First-principles data

[DFT (LDA)] Pb2Ca2Sb2Se [I4/mmm] (remark: doubtful: the gap is so narrow that the bands may be crossed or inverted): computed smallest direct gap = 0.578 eV
[M06-HF] wolframite-type ScTaO4 [P2/c]: computed smallest direct gap = 12.84 eV
[PET-OMAD-S (machine-learned potential)] cadmium cyanamide [I-42d, tetragonal]: formation energy per atom = 0.1 eV per atom
[DFT-r2SCAN] In5Te6 [C2/m, monoclinic]: shortest Te nearest-neighbour distance = 2.987 Å, first-shell Te bond distance (max.) = 3.105 Å
[DFT (LDA)] Al5WCo4 [P4/mmm, tetragonal] (remark: doubtful: it includes the strain energy of another functional's geometry): formation energy per atom = -0.5 eV per atom
[SevenNet-l3i5 (machine-learned potential)] Mg4Au3Al [R-3m, rhombohedral]: C11 = 84.98 GPa, C12 = 71.42 GPa, C13 = 50.65 GPa, C33 = 93.77 GPa, C44 = 3.13 GPa
[DFT-PBEsol] Li2UTe3 [C2/m, monoclinic]: maximum local spin moment = 2.030 μ_B
[DFT-PBEsol] In3Ga2AlP6 [Pm, monoclinic], +2.25% shear deformation between [010] and [100]: computed Eg = 1.1 eV